Calculated properties

Crystal  System  Functional  Remark  Ti 2p3/2 BE (vs. E_F, one-point calibration to experiment) [eV]
bare TiN(100)  surface Ti atom (bonded to 5 N, and to N of the adsorbate; 0.1 Å below the adsorbate-free surface's top heavy atom) beside intact adsorbed 1,2,4-triazole, coverage 0.86 per nm²  RPBE ΔSCF on r²SCAN+rVV10 geometries  its lab check passed, but had no case like this; its calibration, in a metal, may not carry over  454.84